DFT results

α-Al2O3 (R-3c), vacancy of Al, charge 0, spin 3/2, about C3 symmetry, nucleus: Al with 6 O at 1.76 to 2.08 Å, 1.94 Å from the atom with the most spin, mean of 3 alike by PBEsol on HSE06 geometries (remark: the ground state is unsure) => quadrupole coupling eQVzz/h of ²⁷Al -4.51 MHz, net spin on the atom (in its Voronoi cell) -0.005 electrons
wurtzite AlN (P6_3mc), nitrogen interstitial (N_i), charge +2, spin 1/2, about C1 symmetry, nucleus: Al with 4 N at 1.86 to 1.90 Å, 4.46 Å from the atom with the most spin by r2SCAN on HSE06 geometries => quadrupole coupling eQVzz/h of ²⁷Al -4.06 MHz, net spin on the atom (in its Voronoi cell) 0.004 electrons